Computed values

| formula | space group | case | functional | remark | result |
|---|---|---|---|---|---|
| a single W adatom on Cu(100) with Si in a quarter of its top layer | - | - | transition-state theory on r²SCAN+rVV10 | not checked against measurements; the adatom is metastable, as it's lower once it enters or rearranges the surface; functionals disagree on its spin; the added element's arrangement is assumed | hop frequency per pathway in the easiest direction at 25 °C 5.3e-08 s⁻¹; hop frequency per pathway in the easiest direction at 100 °C 0.00053 s⁻¹; hop frequency per pathway in the easiest direction at 250 °C 19 s⁻¹; hop frequency per pathway in the easiest direction at 400 °C 6400 s⁻¹ |
| Au_3 on Ru(0001)-(2×2)-O (0.25 ML, hcp sites) | - | minimum-energy surface-parallel geometry | r²SCAN+rVV10 | the slab's magnetism may be an artefact | minimum intra-cluster Au-Au bond length 2.71 Å; d$_{min}$(Ru_surf) 2.61 Å; q$_B$(cluster) -0.43 e; net Hirshfeld spin moment of the cluster 0.0 μB; binding energy of the cluster to the surface, relative to the free cluster in the same frozen geometry (positive if bound) 6.44 eV |
| initially clean α-Al$_2$O$_3$(0001) surface after adsorption of 7.3 HCl molecules per nm² | - | surface area of 1.37 nm² per cell | r²SCAN+rVV10 | a rebuilt layer, which a real surface needn't reach; from a provisional projection | H-O ICOHP (avg.), added H attached to 1 O -9.11 eV; mean hydrogen–oxygen bond order (ICOBI) for added hydrogen bound to 1 O 0.75 |
| clean W(110) | - | reaction AlMe3 → C3H8Al* + H* (by C-H scission; AlMe3 = trimethylaluminium) at a full inhibitor layer of acetic acid (bound by AcOH → C2H3O2* + ½ H2; 7.4 per nm²), less one molecule per cell,, lateral cell area 1.48 nm², under 10 Pa of gas | transition-state theory on r²SCAN+rVV10 | not checked against measurements; the inhibitors move aside, over an unknown barrier; with estimated vibrations | activation energy for reaction out of the adsorbed state from the Arrhenius equation at 250 °C 0.70 eV; log10 A (s⁻¹), reaction from the adsorbed state, 250 °C 13.1; base-10 logarithm of the unimolecular rate constant from the adsorbed state in s⁻¹ at 250 °C 6.4; log k$_b$ (base 10, backward reaction, s⁻¹) at 250 °C 6.5; lg of the reactive collision probability at the surface at 250 °C -8.6 |
| Al$_{0.67}$Sc$_{0.33}$N (wurtzite), Gd content 4.17% of cation sites | - | unstressed, one Al$_{30}$Sc$_{16}$Gd$_2$N$_{48}$ SQS, +P to −P along the lowest unconstrained path located, 48 f.u. switched | HSE06 on r²SCAN+rVV10 geometries | 4f levels left out | calculated bandgap (at the transition state) 3.7 eV |
| adsorbed CF$_2$ on clean anatase-TiO$_2$(101) | - | adsorbed without dissociation, 0.86/nm² | r²SCAN+rVV10 | at best metastable, as a reacted form is lower in r2SCAN+rVV10 | shortest interfacial C-Ti bond, adsorbate C to substrate Ti 2.09 Å; shortest interfacial C-O bond, adsorbate C to substrate O 1.36 Å; largest change in d(C–F) from the free to the adsorbed molecule 0.047 Å |
| α-cristobalite SiO2(101) with 4.9 single silanols per nm² | - | etch step (*O)3SiF + H2O(g) → (*O)2SiF(OH) + *OH (H2O breaking the Si-O back bond), 1.63 nm² cell | transition-state theory on rev-vdW-DF2//r²SCAN+rVV10 | r2SCAN+rVV10 missed its lab check on barriers; a higher saddle may lie on the way | log10 of the reaction rate per free site (s⁻¹) from the gas at 1 Torr and 25 °C -15.2; log10 of the reaction rate per free site (s⁻¹) from the gas at 1 Torr and 250 °C -7.8; log10 of the reaction rate per free site (s⁻¹) from the gas at 1 Torr and 600 °C -3.7; log10 of the first-order rate constant in s⁻¹ for reaction of the adsorbed reactant at 25 °C -14.5; log10 of the first-order rate constant in s⁻¹ for reaction of the adsorbed reactant at 250 °C -3.0; log10 of the first-order rate constant in s⁻¹ for reaction of the adsorbed reactant at 600 °C 3.1 |
| amorphous InGaZnO$_4$ cooled from the melt at 3 K/ps | - | O atom (neighbours Ga at 1.82 Å (which has 4 O), Zn at 1.89 Å (3 O), In at 2.23 Å (6 O); 2.67 Å from the defect) at an O vacancy (charge 0; the missing O was bonded to 1 Ga and 2 Zn; nearest metals Zn at 1.5 Å, Ga at 1.7 Å, Zn at 1.9 Å, Zn at 3.2 Å and Zn at 3.5 Å) | HSE06 on r²SCAN geometries | such values missed their lab check; a learned potential made the glass | C_Q(¹⁷O) 5.22 MHz; asymmetry η$_Q$ of the quadrupole coupling tensor 0.52 |
| Ta$_5$Ge$_3$ | I4/mcm | DFT-r2SCAN optimised crystal structure | r²SCAN+SOC | - | G/A (ballistic) across (001) 0.236 ×10¹⁵ S/m²; G/A (ballistic) across (100) 0.157 ×10¹⁵ S/m²; G/A (ballistic) across (110) 0.158 ×10¹⁵ S/m²; G/A (ballistic) across (101) 0.221 ×10¹⁵ S/m²; G/A (ballistic) across (111) 0.210 ×10¹⁵ S/m² |
| hexagonal BN | - | substitutional Fe impurity at the B site | HSE06 | - | nearest-neighbour Fe–N distance, charge state -2 1.93 Å; off-centre displacement of the Fe atom at charge -2 1.44 Å |
| aqueous-phase deprotonation reaction [Pb(NH$_3$)$_2$(H$_2$O)$_2$]²⁺ → [Pb(NH$_3$)$_2$(OH)(H$_2$O)]⁺ + H⁺ | - | - | ωB97M-V/SMD//B3LYP-D4 with no outer waters and a literature proton hydration energy | this method missed its lab check; the method's mean absolute error on like measurements is 4.1 log units | −log K$_a$ at 25 °C 6.8; Δ$_r$G⦵(25 °C) 38.8 kJ mol⁻¹ |
| gaseous Cu(hfac)2(PMe3) | - | hfac: hexafluoroacetylacetonato | ωB97M-V//PBE0-D3(BJ) | - | electronic ground-state spin multiplicity 2 |
| polar orthorhombic (Pca21) HfO$_2$ with Ba on 3.12% of the cation sites and compensating vacancies on 1.56% of the O sites | - | coherent with the (111) plane of the polar phase at +2% biaxial strain, in its own most stable orientation, one SQS supercell (Hf$_{31}$BaO$_{63}$) | r²SCAN+rVV10 | - | CN_eff(Ba) 7.0; mean bond length around Ba 2.605 Å; CN_eff(Hf) 6.5; mean bond length around Hf 2.137 Å; CN_eff(O) 3.3; mean bond length around O 2.137 Å |
| non-crystalline In–Ga–Zn oxide with [In]:[Ga]:[Zn] = 2:1:1 | - | O atom (bonded to 1 In, 1 Ga and 1 Zn; 2.92 Å from the defect) at an O vacancy holding one H (charge +1; as H on metal; the missing O was bonded to 4 In; nearest metals In at 2.0 Å, In at 2.3 Å, In at 2.5 Å, In at 2.7 Å and In at 3.6 Å) | r2SCAN | not checked against measurements; a learned potential made the glass; without the cell's charged background, about 0.2 eV higher per unit of positive charge; with the core hole its sign may differ | O 1s binding energy shift in the initial-state approximation, relative to the O mean in the pristine film -0.09 eV; O 1s BE shift (initial state only, same atom, defective minus pristine) 0.15 eV |
| BCC Mo asymmetric tilt GB (Σ3, GB planes (11 11 $\bar{4}$)/(1 1 16), tilt axis [1$\bar{1}$0]) | - | - | r2SCAN | - | largest interstitial void radius, measured to the nearest nucleus 2.12 Å |
| gaseous Ru(OAc)2⁺ | - | quartet, cation of: bis(acetato)ruthenium | ωB97M-V//ωB97X-D3(BJ) | - | electronic energy difference E(doublet) − E(quartet) 0.25 eV |